Crystal	Case	Theory	Remark	O-Ga bond distance [Å]	O–Al(ads) bond length [Å]	d(H···A) of the H-bond accepted from O [Å]
OH-terminated amorphous InGaZnO4 (6.9 OH nm⁻²)	surface O atom (bonded to Ga, and to Al of the adsorbate; accepting an H bond from O; 1.2 Å below the adsorbate-free surface's top heavy atom) beside the adsorbed product of the step O-H* + O-AlEt2* → (O)2AlEt* + C2H6 (earlier: AlEt3 monomer binds at O-H and loses Et as C2H6), surface concentration Γ = 0.86 nm⁻²	r2SCAN+rVV10	one small patch, and a learned potential made the glass; the surface is metastable, as it has a lower form; the product may have lower forms	1.84	1.78	2.14